First-principles data

At the BEEF-vdW level, indium on the tin site (next to 2 Ge and 2 Sn) in ordered Sn₀.₂₅Ge₀.₇₅ (P1̄) (1 of 8 replaced) (remark: doubtful: it includes the strain energy of another functional's geometry) shows a substitution energy of 0.20 eV.
At the DFT-PBEsol level, phosphorus on the arsenic site (5-fold site) in As₄HfNi₃PdTiZr (P1) (1 of 12 replaced) shows a substitution energy of -0.53 eV.
At the DFT-PBEsol level, Si substituting for Ga in Pt2AgGa (P4/mmm) (1 in 8) shows a substitution energy of -0.10 eV.
At the DFT-PBEsol level, zirconium on the hafnium site (site 1 of 2) in Hf₄MgSe₈ (R3̄m) (1 of 8 replaced) shows a substitution energy of -0.29 eV.
According to DFT-r2SCAN, germanium on the magnesium site in magnesium peroxide (Pa3̄) (1 of 16 replaced) has a substitution energy of 5.59 eV.
At the DFT-r2SCAN level, Y substituting for Sn in Cu2ZnSnS4 (I-42m) (1 in 4) shows a substitution energy of -3.30 eV.
According to DFT-HSE06, gallium on the silicon site in Pd₇Si₂Sr₃ (C2/m) (1 of 6 replaced) (remark: doubtful: it includes the strain energy of another functional's geometry) has a substitution energy of 0.17 eV.
According to DFT-r2SCAN, tellurium on the arsenic site (site 1 of 6) in ordered Ga₀.₅Al₀.₅As (P1) (1 of 12 replaced) (remark: doubtful: it includes the strain energy of another functional's geometry) has a substitution energy of 1.28 eV.
According to r2SCAN+SOC, palladium on the platinum site (site 3 of 3) in Pt₅Rh (P4/mmm) (1 of 45 replaced) (remark: doubtful: it includes the strain energy of another functional's geometry) has a substitution energy of 0.05 eV.
At the DFT-r2SCAN level, aluminum on the gallium site (5-fold site) in Ga₃LaZn (I4mm) (1 of 15 replaced) shows a substitution energy of 0.24 eV.
According to DFT-r2SCAN, silicon on the oxygen site (site 3 of 4) in h-yttrium indium oxide (1 of 18 replaced) has a substitution energy of 8.92 eV.
At the DFT-HSE06 level, palladium on the nickel site (6-fold site) in AuNi₂Se₃ (P3̄m1) (1 of 12 replaced) shows a substitution energy of -0.20 eV.
At the DFT-r2SCAN level, scandium on the titanium site in Hf₂O₈SiTi (I4̄m2) (1 of 4 replaced) shows a substitution energy of 2.97 eV.
According to SOGGA11, V substituting for In in chalcopyrite CuInS2 (I-42d) (1 in 8) (remark: doubtful: it includes the strain energy of another functional's geometry) has a substitution energy of -0.40 eV.
At the DFT-r2SCAN level, Ga substituting for Co (next to 4 Co, 6 Fe and 4 Ni) in Fe3Co3Ni (P1) (1 in 12) (remark: doubtful: it includes the strain energy of another functional's geometry) shows a substitution energy of -0.27 eV.
At the DFT-PBEsol level, platinum on the gold site in Au₃Co₂Hf₃ (P6̄2m) (1 of 9 replaced) shows a substitution energy of -0.81 eV.
According to DFT-r2SCAN, barium on the tungsten site (5-fold site) in La₂O₉W₂ (P1̄) (1 of 4 replaced) (remark: doubtful) has a substitution energy of 8.32 eV.
According to SevenNet-0+D3(BJ) (machine-learned potential), sulfur on the selenium site (site 2 of 3) in PSe₃Sr (P2₁/c) (1 of 24 replaced) has a substitution energy of -0.40 eV.
According to DFT-HSE06, Bi substituting for Te (next to 1 Cd, 1 Pb and 4 Sn) in Pb2CdSnTe4 (P4mm) (1 in 16) has a substitution energy of 1.18 eV.
According to DFT-r2SCAN, gadolinium on the yttrium site (site 2 of 3) in monoclinic yttrium(III) oxide (1 of 18 replaced) has a substitution energy of 0.38 eV.
According to DFT (LDA), palladium on the aluminum site in chalcopyrite silver aluminum disulfide (I4̄2d) (1 of 8 replaced) (remark: doubtful: it includes the strain energy of another functional's geometry) has a substitution energy of 4.08 eV.
According to DFT-HSE06, Pd substituting for Ru in Ru2Al3 (I4/mmm) (1 in 18) (remark: doubtful: it includes the strain energy of another functional's geometry) has a substitution energy of -0.40 eV.
At the optB88-vdW level, gallium on the indium site in Au₂BaBiIn (I4̄m2) (1 of 5 replaced) (remark: doubtful: it includes the strain energy of another functional's geometry) shows a substitution energy of 0.10 eV.
At the DFT-HSE06 level, sodium on the barium site in 2H-barium nickelate (1 of 6 replaced) (remark: doubtful: it includes the strain energy of another functional's geometry) shows a substitution energy of 6.17 eV.